Calculated properties

PBE0-D3(BJ)/SMD//B3LYP-D4 gives Ge–O bond cleavage in Ge(OH)F2-OGe(OH)3 (a cluster model of GeO2) by H2O2 in aqueous solution with the reagent's O–O bond left intact (explicit solvation by 3 further H2O, 1 mol dm⁻³ etchant, by an associative mechanism) (remark: this method missed its lab check) a Gibbs energy of the third intermediate relative to the separated reactants (adduct, 25 °C) of 18.1 kJ/mol, a Gibbs energy of the fourth transition state relative to the separated reactants (H transfer, 25 °C) of 23.8 kJ/mol, a Gibbs energy of the fourth intermediate relative to the separated reactants (adduct, 25 °C) of 20.3 kJ/mol, a Gibbs energy of the fifth transition state relative to the separated reactants (Ge-O breaks, 25 °C) of 32.0 kJ/mol and a Gibbs energy of the product complex relative to the separated reactants (25 °C) of 15.3 kJ/mol. LC-ωPBE-D3(BJ)/SMD//B3LYP-D4 gives HF2⁻-mediated Si–N bond breaking in the Si(NH2)2F-NHSiH3 cluster model of silicon nitride in water (explicit solvation by 2 further H2O, 1 mol dm⁻³ etchant, by an associative mechanism) (remark: this method missed its lab check) a Gibbs energy of the third intermediate relative to the separated reactants (adduct, 25 °C) of -11.0 kJ/mol, a Gibbs energy of the fourth intermediate relative to the separated reactants (adduct, 25 °C) of 15.5 kJ/mol, a Gibbs energy of the fifth transition state relative to the separated reactants (H transfer, 25 °C) of 23.5 kJ/mol, a Gibbs energy of the fifth intermediate relative to the separated reactants (adduct, 25 °C) of 23.3 kJ/mol, a Gibbs energy of the sixth transition state relative to the separated reactants (Si-N breaks, 25 °C) of 27.9 kJ/mol and a Gibbs energy of the product complex relative to the separated reactants (25 °C) of -43.5 kJ/mol. r2SCAN-D4/SMD//B3LYP-D4 predicts that the aqueous cleavage of the Si-O bond of Si(OSiH3)2(NH2)-OSiH3 (a cluster model of silicon oxynitride) by HF (3 further explicit waters, etchant at 1 mol/L, associative path) (remark: this method missed its lab check) has a Gibbs energy of the third intermediate relative to the separated reactants (adduct, 25 °C) of 2.2 kJ/mol, a Gibbs energy of the fourth intermediate relative to the separated reactants (adduct, 25 °C) of 2.6 kJ/mol and a Gibbs energy of the product complex relative to the separated reactants (25 °C) of -28.8 kJ/mol. r2SCAN-D4/SMD//B3LYP-D4 gives the aqueous reaction Si(NH2)2F-NHSiH3 + F⁻ (Si–N cleavage, SiN_x cluster model) (explicit solvation by 4 further H2O, 1 mol dm⁻³ etchant, by an associative mechanism) (remark: this method missed its lab check) a Gibbs energy of the third intermediate relative to the separated reactants (adduct, 25 °C) of 12.4 kJ/mol, a Gibbs energy of the fourth intermediate relative to the separated reactants (adduct, 25 °C) of 30.8 kJ/mol, a Gibbs energy of the fifth transition state relative to the separated reactants (Si-N breaks, 25 °C) of 41.2 kJ/mol and a Gibbs energy of the product complex relative to the separated reactants (25 °C) of -30.2 kJ/mol. PBE0-D3(BJ)/SMD//B3LYP-D4 predicts that Si–O bond cleavage in SiF3-OSi(OH)3 (SiO2 cluster model) by OH⁻ and N(CH3)4⁺ in aqueous solution (3 additional explicit water molecules, 1 M preassociated etchant, associative pathway) (remark: this method missed its lab check) has a Gibbs energy of the third intermediate relative to the separated reactants (adduct, 25 °C) of -32.6 kJ/mol and a Gibbs energy of the product complex relative to the separated reactants (25 °C) of -83.4 kJ/mol. DLPNO-CCSD(T)/CBS//B3LYP-D4 plus ωB97M-V/SMD solvation predicts that the H3O⁺-assisted cleavage of the Si–N bond of Si(NH2)3-NHSiH3 (a Si3N4 model cluster) by HF in water (3 additional explicit water molecules, 1 M preassociated etchant, associative pathway) (remark: this method missed its lab check) has a Gibbs energy of the third intermediate relative to the separated reactants (adduct, 25 °C) of -165.6 kJ/mol, a Gibbs energy of the fourth intermediate relative to the separated reactants (adduct, 25 °C) of -111.0 kJ/mol, a Gibbs energy of the fifth transition state relative to the separated reactants (H transfer, 25 °C) of -106.8 kJ/mol, a Gibbs energy of the fifth intermediate relative to the separated reactants (adduct, 25 °C) of -124.2 kJ/mol, a Gibbs energy of the sixth transition state relative to the separated reactants (Si-N breaks, 25 °C) of -106.5 kJ/mol and a Gibbs energy of the product complex relative to the separated reactants (25 °C) of -201.3 kJ/mol. PBE0-D3(BJ)/SMD//B3LYP-D4 gives aqueous Si-O bond rupture in the Si(NH2)3-OSiH3 cluster model of Si oxynitride with HF as the etching species (explicit solvation by 3 further H2O, 1 mol dm⁻³ etchant, by an associative mechanism) (remark: this method missed its lab check) a Gibbs energy of the third intermediate relative to the separated reactants (adduct, 25 °C) of -59.8 kJ/mol, a Gibbs energy of the fourth transition state relative to the separated reactants (Si-O breaks, 25 °C) of 5.4 kJ/mol and a Gibbs energy of the product complex relative to the separated reactants (25 °C) of -65.8 kJ/mol. LC-ωPBE-D3(BJ)/SMD//B3LYP-D4 predicts that Si–N bond scission by aqueous HF/HCl in the SiN_x model cluster SiF3-N(SiH3)2 (3 additional explicit water molecules, 1 M preassociated etchant, associative pathway) (remark: this method missed its lab check) has a Gibbs energy of the third intermediate relative to the separated reactants (adduct, 25 °C) of -14.0 kJ/mol, a Gibbs energy of the fourth transition state relative to the separated reactants (Si-N breaks, 25 °C) of 2.7 kJ/mol and a Gibbs energy of the product complex relative to the separated reactants (25 °C) of -43.9 kJ/mol. LC-ωPBE-D3(BJ)/SMD//B3LYP-D4 predicts that aqueous-phase Si–N bond breaking by HF in silicon nitride modeled by the Si(NH2)2F-NHSiH3 cluster (explicit solvation by 3 further H2O, 1 mol dm⁻³ etchant, by an associative mechanism) (remark: this method missed its lab check) has a Gibbs energy of the third intermediate relative to the separated reactants (adduct, 25 °C) of -86.9 kJ/mol, a Gibbs energy of the fourth intermediate relative to the separated reactants (adduct, 25 °C) of -41.1 kJ/mol, a Gibbs energy of the fifth transition state relative to the separated reactants (H transfer, 25 °C) of -36.0 kJ/mol, a Gibbs energy of the fifth intermediate relative to the separated reactants (adduct, 25 °C) of -51.7 kJ/mol, a Gibbs energy of the sixth transition state relative to the separated reactants (Si-N breaks, 25 °C) of -29.4 kJ/mol and a Gibbs energy of the product complex relative to the separated reactants (25 °C) of -108.9 kJ/mol. ωB97M-V/SMD//B3LYP-D4 gives the Si–O bond-breaking reaction of Si(OSiH3)F2-OSiH3 (SiO2 cluster model) in water with NH2OH as the O-nucleophile (explicit solvation by 3 further H2O, 1 mol dm⁻³ etchant, by an associative mechanism) (remark: this method missed its lab check) a Gibbs energy of the third intermediate relative to the separated reactants (adduct, 25 °C) of 42.8 kJ/mol, a Gibbs energy of the fourth intermediate relative to the separated reactants (adduct, 25 °C) of 40.6 kJ/mol, a Gibbs energy of the fourth transition state relative to the separated reactants (Si-O breaks, 25 °C) of 43.4 kJ/mol and a Gibbs energy of the product complex relative to the separated reactants (25 °C) of 16.1 kJ/mol. r2SCAN-D4/SMD//B3LYP-D4 predicts that Si–N bond scission by aqueous HF/H3PO4 in the SiN_x model cluster SiF3-N(SiH3)2 (3 additional explicit water molecules, 1 M preassociated etchant, associative pathway) (remark: this method missed its lab check) has a Gibbs energy of the third intermediate relative to the separated reactants (adduct, 25 °C) of -23.8 kJ/mol, a Gibbs energy of the fourth transition state relative to the separated reactants (Si-N breaks, 25 °C) of -13.4 kJ/mol and a Gibbs energy of the product complex relative to the separated reactants (25 °C) of -37.5 kJ/mol. ωB97M-V/C-PCM//B3LYP-D4 predicts that the aqueous cleavage of the Si-N bond of Si(NHSiH3)3-NH2 (a cluster model of silicon nitride) by NH2O⁻ (3 further explicit waters, etchant at 1 mol/L, associative path) (remark: this method missed its lab check) has a Gibbs energy of the third intermediate relative to the separated reactants (adduct, 25 °C) of 38.6 kJ/mol, a Gibbs energy of the fourth transition state relative to the separated reactants (Si-N breaks, 25 °C) of 35.0 kJ/mol and a Gibbs energy of the product complex relative to the separated reactants (25 °C) of -36.3 kJ/mol. PBE0-D3(BJ)/SMD//B3LYP-D4 predicts that Si–N bond cleavage in the silicon oxynitride cluster model Si(OSiH3)2(NH2)-NHSiH3 by HF together with H3O⁺ in aqueous solution (3 additional explicit water molecules, 1 M preassociated etchant, associative pathway) (remark: this method missed its lab check) has a Gibbs energy of the third intermediate relative to the separated reactants (adduct, 25 °C) of -62.9 kJ/mol, a Gibbs energy of the fourth transition state relative to the separated reactants (Si-N breaks, 25 °C) of -31.4 kJ/mol and a Gibbs energy of the product complex relative to the separated reactants (25 °C) of -93.0 kJ/mol. LC-ωPBE-D3(BJ)/SMD//B3LYP-D4 gives aqueous Si-O bond rupture in the Si(NH2)2(OH)-OSiH3 cluster model of Si oxynitride with H3PO4 as the etching species (explicit solvation by 3 further H2O, 1 mol dm⁻³ etchant, by an associative mechanism) (remark: this method missed its lab check) a Gibbs energy of the third intermediate relative to the separated reactants (adduct, 25 °C) of -55.1 kJ/mol, a Gibbs energy of the fourth intermediate relative to the separated reactants (adduct, 25 °C) of -14.8 kJ/mol, a Gibbs energy of the fifth transition state relative to the separated reactants (Si-O breaks, 25 °C) of 11.0 kJ/mol and a Gibbs energy of the product complex relative to the separated reactants (25 °C) of 1.8 kJ/mol. ωB97M-V/SMD//B3LYP-D4 predicts that the H3O⁺-assisted cleavage of the Si–N bond of Si(NH2)3-NHSiH3 (a Si3N4 model cluster) by H3PO4 in water (3 additional explicit water molecules, 1 M preassociated etchant, associative pathway) (remark: this method missed its lab check) has a Gibbs energy of the third intermediate relative to the separated reactants (adduct, 25 °C) of -126.1 kJ/mol, a Gibbs energy of the fourth transition state relative to the separated reactants (2 H transfers, 25 °C) of -125.7 kJ/mol, a Gibbs energy of the fourth intermediate relative to the separated reactants (adduct, 25 °C) of -137.7 kJ/mol, a Gibbs energy of the fifth transition state relative to the separated reactants (H transfer, 25 °C) of -133.9 kJ/mol, a Gibbs energy of the fifth intermediate relative to the separated reactants (adduct, 25 °C) of -154.6 kJ/mol and a Gibbs energy of the sixth transition state relative to the separated reactants (Si-N breaks, 25 °C) of -112.4 kJ/mol. PBE0-D3(BJ)/SMD//B3LYP-D4 predicts that HF2⁻-induced silicon–oxygen bond cleavage in SiF3–OB(OH)3⁻ (a molecular model of borosilicate glass) in aqueous medium (explicit solvation by 3 further H2O, 1 mol dm⁻³ etchant, by an associative mechanism) (remark: this method missed its lab check; continuum solvation is poor at so high a charge) has a Gibbs energy of the third intermediate relative to the separated reactants (adduct, 25 °C) of 0.5 kJ/mol, a Gibbs energy of the fourth transition state relative to the separated reactants (Si-O breaks, 25 °C) of 21.1 kJ/mol and a Gibbs energy of the product complex relative to the separated reactants (25 °C) of -20.1 kJ/mol. ωB97M-V/SMD//B3LYP-D4 predicts that the aqueous cleavage of the Si-N bond of Si(NHSiH3)F2-NHSiH3 (a cluster model of silicon nitride) by water (helped by H3PO4) (3 further explicit waters, etchant at 1 mol/L, associative path) (remark: this method missed its lab check) has a Gibbs energy of the third intermediate relative to the separated reactants (adduct, 25 °C) of 11.6 kJ/mol, a Gibbs energy of the fourth transition state relative to the separated reactants (Si-O forms, 25 °C) of 29.0 kJ/mol, a Gibbs energy of the fourth intermediate relative to the separated reactants (adduct, 25 °C) of -21.5 kJ/mol, a Gibbs energy of the fifth intermediate relative to the separated reactants (adduct, 25 °C) of -34.7 kJ/mol, a Gibbs energy of the sixth transition state relative to the separated reactants (Si-O breaks and 3 H transfers, 25 °C) of 29.4 kJ/mol and a Gibbs energy of the sixth intermediate relative to the separated reactants (adduct, 25 °C) of 8.6 kJ/mol. ωB97M-V/C-PCM//B3LYP-D4 predicts that the aqueous cleavage of the Si-O bond of Si-OH at a corner of the cage Si4O6, whose other corners bear H (a cluster model of SiO2) by HF (explicit solvation by 3 further H2O, 1 mol dm⁻³ etchant, by an associative mechanism) (remark: this method missed its lab check) has a Gibbs energy of the third intermediate relative to the separated reactants (adduct, 25 °C) of 23.3 kJ/mol and a Gibbs energy of the fourth transition state relative to the separated reactants (Si-O breaks and H transfer, 25 °C) of 36.1 kJ/mol. ωB97M-V/SMD//B3LYP-D4 gives the aqueous cleavage of the Si-O bond of SiH-O at a corner of the cage Si4O6, whose other corners bear H (a cluster model of hydrogen silsesquioxane) by water (helped by H3PO4) (explicit solvation by 3 further H2O, 1 mol dm⁻³ etchant, by an associative mechanism) (remark: this method missed its lab check) a Gibbs energy of the third intermediate relative to the separated reactants (adduct, 25 °C) of 36.5 kJ/mol, a Gibbs energy of the fourth transition state relative to the separated reactants (Si-O breaks and 3 H transfers, 25 °C) of 52.6 kJ/mol and a Gibbs energy of the product complex relative to the separated reactants (25 °C) of -51.3 kJ/mol. LC-ωPBE-D3(BJ)/SMD//B3LYP-D4 predicts that the aqueous cleavage of the Si-O bond of SiF3-OSiH3 (a cluster model of SiO2) by HCl (3 further explicit waters, etchant at 1 mol/L, its parts already together, associative path) (remark: this method missed its lab check) has a Gibbs energy of the third intermediate relative to the separated reactants (adduct, 25 °C) of 44.3 kJ/mol, a Gibbs energy of the fourth transition state relative to the separated reactants (Si-O breaks and H transfer, 25 °C) of 76.5 kJ/mol and a Gibbs energy of the product complex relative to the separated reactants (25 °C) of 50.4 kJ/mol. ωB97M-V/SMD//B3LYP-D4 gives the aqueous cleavage of the Si-N bond of Si(NH2)F2-NH2 (a cluster model of silicon nitride) by water (helped by H3PO4) (3 further explicit waters, etchant at 1 mol/L, associative path) (remark: this method missed its lab check) a Gibbs energy of the third intermediate relative to the separated reactants (adduct, 25 °C) of -79.2 kJ/mol, a Gibbs energy of the fourth intermediate relative to the separated reactants (adduct, 25 °C) of -92.0 kJ/mol, a Gibbs energy of the fifth transition state relative to the separated reactants (Si-O breaks, 25 °C) of -35.8 kJ/mol, a Gibbs energy of the fifth intermediate relative to the separated reactants (adduct, 25 °C) of -52.1 kJ/mol, a Gibbs energy of the sixth transition state relative to the separated reactants (Si-O forms and H transfer, 25 °C) of -34.1 kJ/mol and a Gibbs energy of the sixth intermediate relative to the separated reactants (adduct, 25 °C) of -83.3 kJ/mol. r2SCAN-D4/SMD//B3LYP-D4 gives the aqueous cleavage of the Si-O bond of Si(OSiH3)F2-OSiH3 (a cluster model of SiO2) by water (helped by acetic acid) (3 further explicit waters, etchant at 1 mol/L, associative path) (remark: this method missed its lab check) a Gibbs energy of the third intermediate relative to the separated reactants (adduct, 25 °C) of 36.6 kJ/mol, a Gibbs energy of the fourth transition state relative to the separated reactants (Si-O breaks, 25 °C) of 39.7 kJ/mol and a Gibbs energy of the product complex relative to the separated reactants (25 °C) of 25.0 kJ/mol. LC-ωPBE-D3(BJ)/SMD//B3LYP-D4 predicts that the Y–O bond-breaking reaction between HF2⁻ and Y(OH)2(H2O)-OSi(OH)3 (yttrium silicate in the cluster approximation) under aqueous conditions (pathway with the entering group first bound to the metal, at 1 M etchant with 3 more explicit waters) (remark: this method missed its lab check; includes the metal's uptake of water; the metal may hold too few waters; forms with a further bridge, which can be much lower, were left out) has a Gibbs energy of the third intermediate relative to the separated reactants (with the bond whole and a new group other than water on the metal, 25 °C) of -88.1 kJ/mol, a Gibbs energy of the fourth transition state relative to the separated reactants (Y-O breaks, 25 °C) of -61.7 kJ/mol and a Gibbs energy of the product complex relative to the separated reactants (25 °C) of -66.5 kJ/mol. ωB97M-V/SMD//B3LYP-D4 predicts that the aqueous cleavage of the Si-N bond of Si(NH2)2-NH in the ring Si(NH2)2NH(SiH2NH)2 (a cluster model of silicon nitride) by HF with H3O⁺ (3 further explicit waters, etchant at 1 mol/L, its parts already together, associative path) (remark: this method missed its lab check) has a Gibbs energy of the third intermediate relative to the separated reactants (adduct, 25 °C) of -86.6 kJ/mol, a Gibbs energy of the fourth transition state relative to the separated reactants (2 H transfers, 25 °C) of -61.3 kJ/mol, a Gibbs energy of the fourth intermediate relative to the separated reactants (adduct, 25 °C) of -131.8 kJ/mol, a Gibbs energy of the fifth transition state relative to the separated reactants (Si-N breaks, 25 °C) of -107.3 kJ/mol and a Gibbs energy of the product complex relative to the separated reactants (25 °C) of -178.7 kJ/mol. r2SCAN-D4/SMD//B3LYP-D4 gives HfO2 etching in water (cluster Hf(OH)3-OHf(OH)3, Hf-O bond broken by 2 HF) (microsolvated by 3 additional H2O, c(preassociated etchant) = 1 mol/L, entering ligand first adds to the metal center) (remark: this method missed its lab check; includes the metal's uptake of water; the metal may hold too few waters; forms with a further bridge, which can be much lower, were left out) a Gibbs energy of the third intermediate relative to the separated reactants (with the bond whole and a new group other than water on the metal, 25 °C) of -155.3 kJ/mol, a Gibbs energy of the fourth transition state relative to the separated reactants (Hf-O breaks, 25 °C) of -146.0 kJ/mol and a Gibbs energy of the product complex relative to the separated reactants (25 °C) of -180.1 kJ/mol. PBE0-D3(BJ)/SMD//B3LYP-D4 predicts that the aqueous cleavage of the Si-O bond of Si(OH)F2-OSiH3 (a cluster model of SiO2) by NH3 (3 further explicit waters, etchant at 1 mol/L, associative path) (remark: this method missed its lab check) has a Gibbs energy of the third intermediate relative to the separated reactants (adduct, 25 °C) of 50.7 kJ/mol, a Gibbs energy of the fourth transition state relative to the separated reactants (Si-O breaks, 25 °C) of 50.8 kJ/mol and a Gibbs energy of the product complex relative to the separated reactants (25 °C) of 17.6 kJ/mol. PBE0-D3(BJ)/SMD//B3LYP-D4 predicts that the aqueous cleavage of the Sn-O bond of Sn(CH3)(OH)2-OSn(OH)2CH3 (a cluster model of a tin-oxo resist) by HF (3 further explicit waters, etchant at 1 mol/L, a path on which the metal first binds the new group) (remark: this method missed its lab check; includes the metal's uptake of water; the metal may hold too few waters; forms with a further bridge, which can be much lower, were left out) has a Gibbs energy of the third intermediate relative to the separated reactants (with the bond whole and a new group other than water on the metal, 25 °C) of -16.0 kJ/mol and a Gibbs energy of the product complex relative to the separated reactants (25 °C) of -20.5 kJ/mol. r2SCAN-D4/SMD//B3LYP-D4 gives H3PO4-mediated Si–O bond hydrolysis in Si(OH)2F–OSiH3 (SiO2 cluster model) in water (explicit solvation by 3 further H2O, 1 mol dm⁻³ etchant, by an associative mechanism) (remark: this method missed its lab check; a structure keeps a stray imaginary mode) a Gibbs energy of the third intermediate relative to the separated reactants (adduct, 25 °C) of 40.0 kJ/mol. ωB97M-V/SMD//B3LYP-D4 predicts that the aqueous cleavage of the Zr-O bond of Zr(OH)3-OZr(OH)3 (a cluster model of ZrO2) by H3PO4 (3 further explicit waters, etchant at 1 mol/L, a path on which the metal first binds the new group) (remark: this method missed its lab check; includes the metal's uptake of water; the metal may hold too few waters; forms with a further bridge, which can be much lower, were left out) has a Gibbs energy of the third intermediate relative to the separated reactants (with the bond whole and a new group other than water on the metal, 25 °C) of -99.9 kJ/mol, a Gibbs energy of the fourth intermediate relative to the separated reactants (with the bond whole and a new group other than water on the metal, 25 °C) of -124.9 kJ/mol, a Gibbs energy of the fifth transition state relative to the separated reactants (Zr-O breaks, 25 °C) of -50.7 kJ/mol and a Gibbs energy of the product complex relative to the separated reactants (25 °C) of -90.4 kJ/mol. ωB97M-V/SMD//B3LYP-D4 predicts that the oxidation of the Ge–Si bond in the SiGe cluster model Ge(OH)3-SiH3 by HO2⁻ in water (1 M etchant, +3 explicit H2O, multi-step oxidation) (remark: this method missed its lab check) has a Gibbs energy of the third intermediate relative to the separated reactants (with the bond broken and nothing in its place, 25 °C) of -43.5 kJ/mol, a Gibbs energy of the fourth transition state relative to the separated reactants (Si-O breaks and H transfer, 25 °C) of -39.1 kJ/mol, a Gibbs energy of the fourth intermediate relative to the separated reactants (with the bond broken and nothing in its place, 25 °C) of -77.1 kJ/mol, a Gibbs energy of the fifth transition state relative to the separated reactants (Ge-O forms, O-O breaks and 2 H transfers, 25 °C) of 3.1 kJ/mol and a Gibbs energy of the product complex relative to the separated reactants (25 °C) of -449.2 kJ/mol. LC-ωPBE-D3(BJ)/SMD//B3LYP-D4 gives the HF-aided reaction of Si(NH2)3-N(SiH3)2 (SiN cluster model) with liquid water to break the Si-N bond (explicit solvation by 3 further H2O, 1 mol dm⁻³ etchant, by an associative mechanism) (remark: this method missed its lab check) a Gibbs energy of the third intermediate relative to the separated reactants (adduct, 25 °C) of -70.1 kJ/mol, a Gibbs energy of the fourth transition state relative to the separated reactants (Si-O forms, 25 °C) of 7.3 kJ/mol, a Gibbs energy of the fourth intermediate relative to the separated reactants (adduct, 25 °C) of -13.8 kJ/mol, a Gibbs energy of the fifth transition state relative to the separated reactants (2 H transfers, 25 °C) of -10.0 kJ/mol, a Gibbs energy of the fifth intermediate relative to the separated reactants (adduct, 25 °C) of -81.8 kJ/mol and a Gibbs energy of the sixth transition state relative to the separated reactants (2 H transfers, 25 °C) of 4.6 kJ/mol. r2SCAN-D4/SMD//B3LYP-D4 gives Si–N bond scission by aqueous HF/H3PO4 in the SiN_x model cluster SiF3-NHSiH3 (3 additional explicit water molecules, 1 M preassociated etchant, associative pathway) (remark: this method missed its lab check) a Gibbs energy of the third intermediate relative to the separated reactants (adduct, 25 °C) of -49.7 kJ/mol and a Gibbs energy of the product complex relative to the separated reactants (25 °C) of -56.1 kJ/mol.